DFT results

With HSEsol, we obtain for Zn2BeTe3 (#156) (at a pressure of 2 GPa) a volume of 25.1 Å³/atom.
With GGA-PBEsol, we obtain for Al3Ag4 (#71) (biaxially strained by -1% in the (001) plane) a lowest optical phonon at the zone centre (negative if imaginary) of 59.11 cm⁻¹.